Calculated properties

Task: estimate the PBEsol result for ilmenite cadmium metastannate (R-3, rhombohedral) (+1.2% [1-100] uniaxial strain).
Answer: energy relative to the unstrained cell 0.956 meV/atom and uniaxial stress, positive in tension 1.971 GPa